Simulation summary

Q: What does DFT-r2SCAN give for carborundum in P6<sub>3</sub>mc, No. 186 (4H, compression ∥ [0001], uniaxial stress condition)?
A: The (V − V<sub>0</sub>)/V<sub>0</sub> at 21.5% strain in compression is -13.7 % and the (V − V<sub>0</sub>)/V<sub>0</sub> at 22% strain in compression is -13.8 %.

Task: estimate the DFT-r2SCAN result for a Ga atom (bonded to 4 O; 2.78 Å from the defect) at interstitial H (charge -1; as a hydroxyl; nearest metals Ga at 2.6 Å, Ga at 2.6 Å, Ga at 2.7 Å, Ga at 2.8 Å and Ga at 2.8 Å) in indium gallium oxide (amorphous, 1 In per 5 Ga) (remark: such values missed their lab check; a learned potential made the glass; metals trap two of the electrons, and in HSE06 such forms are almost never as stable as charge +1; includes a lasting rearrangement of the glass).
Answer: ⁷¹Ga C_Q 24.0 MHz and EFG tensor asymmetry 0.78